When thermal ALD of rhodium on Rh(211) from (1,5-cyclooctadiene)(cyclopentadienyl)rhodium and N2H4 (doses: 10 Pa for 2 s then 100 Pa for 10 s, with 5 s purges, cod: 1,5-cyclooctadiene) is calculated with a mean-field microkinetic model on optB88-vdW//rev-vdW-DF2 (worse than guessing on published processes) (remark: this model missed its lab check; every site acts as a step edge in the model; the precursor already loosens a ligand as it lands; the model has no sink for the precursor's carbon, so any that stays limits growth; no sign that the precursor is stable), the highest temperature of the ALD window, scanned from 50 to 400 °C is 400 °C.
When thermal atomic layer deposition of RhSi from RhCl3 and then SiH4 on the silicon-terminated RhSi(011) surface (MnP structure, b < a < c) (doses: 10 Pa for 2 s then 100 Pa for 10 s, with 5 s purges) is calculated with a mean-field microkinetic model on RPBE//rev-vdW-DF2 (worse than guessing on published processes) (remark: this model missed its lab check; growth from the precursor alone may be false; some by-products' volatility is assumed; saturation is unsure, as dense layers rebuild the surface; near this end, growth that counts as self-limited may still rise with the dose), the highest temperature of the ALD window, scanned from 50 to 400 °C is 75 °C.
We ran a mean-field microkinetic model on rev-vdW-DF2 (worse than guessing on published processes) on thermal ALD of Ir on Ir(111) from IrCl3, then O2, then H2 (doses: 10 Pa for 2 s then 100 Pa for 10 s then 100 Pa for 10 s, with 5 s purges) (remark: this model missed its lab check; the film may be impure; near this end, growth may be false, as a reactant would probably just condense; near this end, a gap in growth may be false, as a full layer can jam in the model) and found that its highest temperature of the ALD window, scanned from 50 to 400 °C is 125 °C.
We ran a mean-field microkinetic model on r2SCAN+rVV10//rev-vdW-DF2 (worse than guessing on published processes) on AB-type thermal ALD of Ru on Ru(10-15) (A = Ru(Et)(Cp)(CO)2, B = O3) (doses: 10 Pa for 2 s then 100 Pa for 10 s, with 5 s purges) (remark: this model missed its lab check; every site acts as a step edge in the model; the precursor already loosens a ligand as it lands; the model has no sink for the precursor's carbon, so any that stays limits growth; no sign that the precursor is stable; saturation is unsure, as dense layers rebuild the surface) and found that its highest temperature of the ALD window, scanned from 50 to 400 °C is 400 °C.
We ran a mean-field microkinetic model on rev-vdW-DF2 (worse than guessing on published processes) on thermal ALD of Mo on Mo(111) from Mo((CH3)3CN)2(N(CH3)2)2, then O2, then H2 (doses: 10 Pa for 2 s then 100 Pa for 10 s then 100 Pa for 10 s, with 5 s purges) (remark: this model missed its lab check; the model has no sink for the precursor's carbon, so any that stays limits growth; no sign that the precursor is stable; saturation is unsure, as dense layers rebuild the surface; rests on which adsorbates are assumed to crowd each other; the precursor may go on decomposing, so the real window may end far lower; the film may be impure) and found that its highest temperature of the ALD window, scanned from 50 to 400 °C is 400 °C.